Calculations on TiF4 adsorbed on a free monolayer of MoS2 (coverage 0.72 per nm², intact) with HSE06-D3//r2SCAN+rVV10 (remark: not checked against measurements) yield an E$_{slab}$+ads − E$_{slab}$ − E$_{ads}$,free of -0.47 eV. With RPBE at r2SCAN's lattice, we obtain for a magnesium dopant on an aluminum site neighboring a nitrogen dopant on an oxygen site in rhombohedral perovskite LaAlO$_{3}$ (charge state +3, C1 symmetry) (remark: the defect has a further local mode, which wasn't calculated) an average distance between the defect N atom and 2 neighboring O atoms of 1.371 Å. Calculations on interstitial N next to interstitial O in diamond cubic Si in Fd-3m (charge +1, atom: N with 3 Si at 1.72 to 1.75 Å, part of the defect) with HSE06 ΔSCF on r2SCAN geometries (remark: such values missed their lab check; one k-point can split like atoms by about 0.3 eV) yield a N 1s binding energy minus that of nitrogen substituting for silicon in charge state -1 of 0.57 eV. With r2SCAN+rVV10, we obtain for wurtzite Al$_{0.75}$Sc$_{0.25}$N containing 16.7 at.% gallium relative to total cations ((0001) film, ε$_{xx}$ = ε$_{yy}$ = 0%, single SQS cell (Al$_{28}$Sc$_{12}$Ga$_{8}$N$_{48}$)) a V per cation of 22.79 Å^3, an axial ratio of 1.565, an average internal structural parameter u of 0.3883 and an in-plane film stress, averaged over the two in-plane directions (tensile > 0) of 0.0 GPa.